- As3 Cd2 Fr4 Sb1 Zn2 [Imm2, orthorhombic]: LC-ωPBE formation energy referenced to the P6̄m2 phases of Fr₂ZnCdAs₂ and Fr₂ZnCdSb₂ 31.93 meV/atom